{"formula": "amorphous In-Ga oxide (In:Ga = 2:1)", "case": "O atom (bonded to 2 In and 1 Ga; 3.93 Å from the defect) at interstitial H (charge +1; as a hydroxyl; nearest metals In at 2.4 Å, In at 2.4 Å, In at 3.0 Å, Ga at 3.1 Å and Ga at 3.1 Å)", "xc": "r2SCAN", "remark": "such values missed their lab check; a learned potential made the glass", "C_Q (e²qQ/h) of ¹⁷O [MHz]": 3.29, "EFG asymmetry parameter η": 0.46}
{"formula": "non-crystalline In–Ga–Zn oxide with [In]:[Ga]:[Zn] = 3:2:1", "case": "Ga atom (bonded to 5 O; 3.98 Å from the defect) at interstitial H (charge -1; as H on metal; nearest metals In at 1.8 Å, In at 1.9 Å, Ga at 2.9 Å, Ga at 3.0 Å and Ga at 3.1 Å)", "xc": "r2SCAN", "remark": "such values missed their lab check; a learned potential made the glass; usually not the lowest form at this charge; includes a lasting rearrangement of the glass", "gallium-71 quadrupolar coupling C_Q [MHz]": -16.5, "EFG asymmetry parameter η": 0.23}
{"formula": "ZnInGaO₄", "sg": "R3m, #160", "case": "substitutional gold impurity at the zinc site, ordered model, q = +1, n_def = 1×10²⁰ cm⁻³, T = 300 K, BTE-RTA without phonon-carrier scattering", "xc": "r²SCAN + T-matrix and Boltzmann transport", "remark": "this method missed its lab check on dopants that give free carriers; the defect's scattering is probably a little low; the real, disordered material conducts heat much less well", "phonon mean free path at 50% cumulative thermal conductivity [nm]": 220}
{"formula": "Ag at the coincidence interface of Rh(111) with β-Si3N4(0001)", "case": "one solute atom per 1.56 nm², matched at 25:3 surface cells, rotated by 30°, Si3N4 strained by 2% and 2%", "xc": "PBEsol", "remark": "the same calculation in r2SCAN missed its lab check; an idealized interface, with no sites tried inside the Si3N4; the fracture surfaces are metastable", "effect of solute on work of separation, per solute atom, Rice-Wang (positive = cohesion-enhancing, negative = embrittling), Rh-side fracture surface carrying the solute [eV]": -0.04}
{"formula": "first transition state in the aqueous oxidation of the Ge-Si bond of GeH2(OH)-SiH3 (a cluster model of SiGe) by H2O2 with HCl", "case": "3 further explicit waters, etchant at 1 mol/L, its parts already together, multistep oxidation; at this point: Si-O forms and H transfer", "xc": "B3LYP-D4/C-PCM", "Ge–Si distance to the leaving group [angstrom]": 2.540, "imaginary frequency magnitude [cm⁻¹]": 535}
{"formula": "silicon (111) surface, fully fluorine-terminated with one F per top Si atom, after adsorbing 6.9 F per nm²", "case": "cell area 1.15 nm²", "xc": "r²SCAN+rVV10", "remark": "a rebuilt layer, which a real surface needn't reach", "mean Bader charge on the unmodified surface, lifted Si bonded to 1 added F [e]": 0.88, "mean Bader charge on the modified surface, lifted Si bonded to 1 added F [e]": 2.48}
{"formula": "amorphous gallium-zinc oxide (5:1 Ga:Zn)", "case": "O atom (bonded to 3 Ga and 1 Zn; 3.06 Å from the defect) at an O vacancy with one H 3.9 Å away (charge -1; as H on metal; the missing O was bonded to 2 Ga and 2 Zn; the metals nearest to the vacant site are Ga at 1.4 Å, Ga at 1.7 Å, Ga at 2.1 Å, Ga at 3.0 Å and Ga at 3.6 Å)", "xc": "r2SCAN", "remark": "not checked against measurements; a learned potential made the glass; metals trap two of the electrons; without the cell's charged background, about 0.2 eV higher per unit of positive charge; with the core hole its sign may differ", "initial-state O 1s core-level binding energy shift relative to the O average in the defect-free film [eV]": 0.50, "O 1s BE shift (initial state only, same atom, defective minus pristine) [eV]": -0.30}
{"formula": "one Nb atom on free-standing monolayer 1T-PtS2 with two S vacancies, one in each face and as close as they can be", "xc": "HSE06+rVV10 on r²SCAN+rVV10 geometries", "remark": "the same calculation in r2SCAN+rVV10 missed its lab check; the empty opening is metastable; at its deepest site the atom has taken the place of one Pt, which it pushed off; a lower state that displaces an atom of the sheet isn't counted", "−ΔE_ads at the most stable site, relative to the free atom [eV]": 7.00}